First-principles data

| Formula | Theory | Largest local d moment surviving at long times in the paramagnet [μ_B] | Maximum equal-time d-shell moment [μ_B] | Quasiparticle mass enhancement 1/Z |
|---|---|---|---|---|
| L12 Ni₃Al | PBEsol+DMFT | 0.149 | 0.998 | 1.632 |